Calculated properties

tetragonal Y2MgAg5 [I4/mmm] | r2SCAN | intraband plasma frequency 4.57 eV | rms electron group velocity at EF 6.04 ×10⁵ m/s | figure of merit ρ0λ 15.4 ×10⁻¹⁶ Ω m² | lowest Drude plasma frequency 4.04 eV | maximum plasma energy ħω_p 4.82 eV | electrical resistivity times electron mean free path (ρ·λ) for transport along the best axis 14.2 ×10⁻¹⁶ Ω m²
La4Ni3Ge [Pmm2] | r2SCAN | intraband plasma frequency 2.26 eV | rms electron group velocity at EF 2.50 ×10⁵ m/s | figure of merit ρ0λ 27.1 ×10⁻¹⁶ Ω m² | lowest Drude plasma frequency 1.79 eV | maximum plasma energy ħω_p 2.82 eV | electrical resistivity times electron mean free path (ρ·λ) for transport along the best axis 17.7 ×10⁻¹⁶ Ω m²
orthorhombic RhPdZn6 [Fmmm] | r2SCAN | intraband plasma frequency 6.15 eV | rms electron group velocity at EF 7.99 ×10⁵ m/s | figure of merit ρ0λ 11.1 ×10⁻¹⁶ Ω m² | lowest Drude plasma frequency 5.66 eV | maximum plasma energy ħω_p 6.41 eV | electrical resistivity times electron mean free path (ρ·λ) for transport along the best axis 10.0 ×10⁻¹⁶ Ω m²
monoclinic PdAu2Sn2Sb2 [C2/m] | r2SCAN | intraband plasma frequency 5.81 eV | rms electron group velocity at EF 8.46 ×10⁵ m/s | figure of merit ρ0λ 13.1 ×10⁻¹⁶ Ω m² | lowest Drude plasma frequency 4.66 eV | maximum plasma energy ħω_p 6.39 eV | electrical resistivity times electron mean free path (ρ·λ) for transport along the best axis 11.1 ×10⁻¹⁶ Ω m²
V2Ni5Pt5 [C2/m] | r2SCAN | intraband plasma frequency 2.72 eV | rms electron group velocity at EF 2.00 ×10⁵ m/s | figure of merit ρ0λ 15.4 ×10⁻¹⁶ Ω m² | lowest Drude plasma frequency 2.52 eV | maximum plasma energy ħω_p 2.98 eV | electrical resistivity times electron mean free path (ρ·λ) for transport along the best axis 12.6 ×10⁻¹⁶ Ω m²
Heusler Rh2MnPb | r2SCAN | intraband plasma frequency 4.64 eV | rms electron group velocity at EF 6.39 ×10⁵ m/s | figure of merit ρ0λ 15.8 ×10⁻¹⁶ Ω m² | current spin polarisation P 80 %
monoclinic YScZn3 [C2/m] | r2SCAN | intraband plasma frequency 2.73 eV | rms electron group velocity at EF 3.78 ×10⁵ m/s | figure of merit ρ0λ 25.7 ×10⁻¹⁶ Ω m² | lowest Drude plasma frequency 2.04 eV | maximum plasma energy ħω_p 3.29 eV | electrical resistivity times electron mean free path (ρ·λ) for transport along the best axis 17.5 ×10⁻¹⁶ Ω m²
monoclinic Sc4GaAsTe2 [P2/m] | r2SCAN | intraband plasma frequency 2.16 eV | rms electron group velocity at EF 3.89 ×10⁵ m/s | figure of merit ρ0λ 45.3 ×10⁻¹⁶ Ω m² | lowest Drude plasma frequency 1.91 eV | maximum plasma energy ħω_p 2.40 eV | electrical resistivity times electron mean free path (ρ·λ) for transport along the best axis 38.6 ×10⁻¹⁶ Ω m²
Cr2NiIr [P4/mmm] | r2SCAN | intraband plasma frequency 5.22 eV | rms electron group velocity at EF 4.31 ×10⁵ m/s | figure of merit ρ0λ 8.34 ×10⁻¹⁶ Ω m² | lowest Drude plasma frequency 4.97 eV | maximum plasma energy ħω_p 5.69 eV | electrical resistivity times electron mean free path (ρ·λ) for transport along the best axis 7.04 ×10⁻¹⁶ Ω m²
tetragonal Au4Al [I4/m] | r2SCAN | intraband plasma frequency 7.54 eV | rms electron group velocity at EF 12.2 ×10⁵ m/s | figure of merit ρ0λ 10.9 ×10⁻¹⁶ Ω m² | lowest Drude plasma frequency 7.26 eV | maximum plasma energy ħω_p 8.07 eV | electrical resistivity times electron mean free path (ρ·λ) for transport along the best axis 9.42 ×10⁻¹⁶ Ω m²
TiVMo6 [P4/mmm] | r2SCAN | intraband plasma frequency 6.92 eV | rms electron group velocity at EF 7.24 ×10⁵ m/s | figure of merit ρ0λ 7.96 ×10⁻¹⁶ Ω m² | lowest Drude plasma frequency 6.75 eV | maximum plasma energy ħω_p 7.23 eV | electrical resistivity times electron mean free path (ρ·λ) for transport along the best axis 7.46 ×10⁻¹⁶ Ω m²
monoclinic CuAg2Au6 [C2/m] | r2SCAN | intraband plasma frequency 7.61 eV | rms electron group velocity at EF 11.9 ×10⁵ m/s | figure of merit ρ0λ 10.4 ×10⁻¹⁶ Ω m² | lowest Drude plasma frequency 6.79 eV | maximum plasma energy ħω_p 8.03 eV | electrical resistivity times electron mean free path (ρ·λ) for transport along the best axis 9.41 ×10⁻¹⁶ Ω m²